First-principles data

rev-vdW-DF2//r2SCAN+rVV10 predicts that the reaction O-AlMe(OiPr)* + NH3 → O-AlMe(NH2)* + iPrOH (co-reactant's ligand exchange; following O-H* + AlMe2(OiPr) → O-AlMe(OiPr)* + CH4; the grafted Al is bonded to one O and one OH of the surface) on α-cristobalite SiO2(101) at a hydroxyl coverage of 4.9 nm⁻² (one OH per silanol Si) (1.63 nm² cell) (remark: not checked against measurements; includes a rearrangement of the surface) has an initial-state adsorption energy ΔE_ads (negative if energetically favourable) of -0.79 eV.